Computed values

rhombohedral YOF in R-3m, interstitial Cu, with the pure elements as reservoirs by r2SCAN with HSE06 band edges (remark: a lower state may be missing; not checked against measurements) -> energy of defect formation with the Fermi level at the gap centre 3.11 eV, most stable charge state with the Fermi level at midgap 1 e
ZnTe, tantalum-for-zinc substitution (Ta_Zn), under the most favourable growth conditions for the dopant, Δμ_Ta = -0.09 eV and Δμ_Zn = -0.43 eV relative to the elemental phases by r2SCAN+rVV10 with HSE06 band edges (remark: not checked against measurements) -> energy of defect formation with the Fermi level at the gap centre 2.63 eV